{"compound": "ZrTiN2", "space_group": "C2/m, monoclinic", "system": "neutral Ti monovacancy (site 2 of 2), 24-atom host supercell, chemical potentials taken from the elemental phases", "method": "PBEsol", "formation energy [eV]": 3.4}
{"compound": "ScCoTe", "space_group": "P-43m, cubic", "system": "neutral Co monovacancy, 24-atom host supercell, chemical potentials taken from the elemental phases", "method": "WC", "remark": "doubtful: it includes the strain energy of another functional's geometry", "formation energy [eV]": 0.1}